First-principles data

Formula	Space group	Functional	Remark	ΔH_mix relative to GaSb (F-43m) and GaP (F-43m) [meV atom⁻¹]
ordered GaSb0.25P0.75	P-43m	PBEsol	doubtful: it includes the strain energy of another functional's geometry	52.16